(10-10) intermetallic Au2Cu surface (space group P-62m), 19.5 Å thick film by HSE06 hybrid DFT (remark: doubtful: it includes the strain energy of another functional's geometry) -> surface energy 0.99 J/m2